crystal	space group	system	method	remark	result	lab value
Cs2F6IrRb	I4/m, tetragonal	-	DFT-PBEsol	-	formation energy -2.3 eV per atom	-
CInZr2 MAX phase	-	-	MACE-MPA-0 (machine-learned potential)	-	volume 18 Å³ per atom	-
Ga8Te3Se5	P3m1	+3% biaxial strain in the (0001) plane	r2SCAN+D3(BJ)	-	energy relative to the unstrained cell 15.25 meV/atom; mean in-plane stress, positive in tension 2.974 GPa	-
Co7Fe2Pt3	C2/m, monoclinic	-	DFT-r2SCAN	-	mean distance from the Co site to its 12 nearest neighbours 2.594 Å	-
HfMoSe8Sn2	C2/m, monoclinic	-0.75% biaxial strain in the (010) plane	DFT-HSE06	-	magnetic moment 0.2 μB per atom	-
ScGe2BiTe5	P3m1	-3% biaxial strain in the (0001) plane, other dimensions held	DFT-HSE06	-	calculated band gap 0.7 eV	-
Co2Rh3V3	Immm, orthorhombic	at 12 GPa	DFT-PBEsol	-	calculated band gap 0.0 eV	-
Mn2V2W	R-3m, rhombohedral	-	PET-OMat-S (machine-learned potential)	-	formation energy -0.1 eV per atom	-
Rb3MnO4	I-42m	-	TM	-	magnetic moment 0.2 μB per atom	-
W2Ru3Ni	Cm	+2.4% biaxial strain in the (100) plane	PET-MAD-S 1.6 (machine-learned potential)	-	energy relative to the unstrained cell 18.68 meV/atom; mean in-plane stress, positive in tension 9.016 GPa	-
antimony(III) selenide	R-3c, rhombohedral	-	DFT-HSE06	-	calculated smallest direct gap 0.987 eV	Sb2Se3 (phase not stated): smallest direct gap 1.17 eV (polycrystal, stoichiometric)
ordered AlP0.4As0.2Sb0.4	P1, triclinic	-	DFT-r2SCAN	-	formation energy -0.5 eV per atom	-
Cl6GaSb	R-3, rhombohedral	-	SevenNet-0 (machine-learned potential)	-	bulk modulus 16 GPa	-
NSnTi3	Cmcm, orthorhombic	-	DFT-HSE06	without LO-TO splitting	highest zone-center phonon 621 cm⁻¹	-
CoIrMgSn	F-43m, cubic	-	DFT-PBEsol	-	formation energy -0.2 eV per atom	-
rock salt cadmium(II) oxide	-	-1% biaxial strain in the (110) plane	DFT-r2SCAN	-	density 8.262 g/cm³; mean distance to the nearest neighbour 2.329 Å; shortest distance from O to its first shell of neighbours 2.329 Å; longest distance from O to its first shell of neighbours 2.354 Å; strain normal to the (110) plane 1.064 %	unstrained CdO (cubic, Fm-3m): density 8150 kg/m³, or 8.15 g/cm³ (298 K)
molybdenum trisulphide	Cmcm, orthorhombic	-	PBEsol+DMFT	-	largest lasting moment of a d shell in the paramagnet 0.076 μB; largest instantaneous moment of a d shell 1.754 μB; mass enhancement of the quasiparticles 1.051	-
Tl2Se5	C2/m	-	DFT-HSE06	doubtful: it includes the strain energy of another functional's geometry	formation energy -0.2 eV per atom	-
AgC8CuN6	Cm, monoclinic	-	rev-vdW-DF2	-	volume 15 Å³ per atom	-
Al3Ga2In2Sb7	R3m, rhombohedral	-	PET-OMat-S (machine-learned potential)	-	formation energy -0.1 eV per atom	-
BFePt2	Pnma, orthorhombic	-	DFT-PBEsol	-	density of states within about 0.4 eV of the Fermi level 0.691 states/eV per atom; spin polarisation near the Fermi level -47.12 %; largest spin moment on one atom 2.588 μB	-
Ag3Cr	I4/mmm, tetragonal	-	DFT-HSE06	-	bulk modulus 83 GPa	-
C4MoSi2Ti	P3m1, trigonal	-	DFT-PBEsol	-	volume 12 Å³ per atom	-
HfS4Sr2	Pbam, orthorhombic	-	DFT (LDA)	-	electron effective mass 0.53 electron masses	-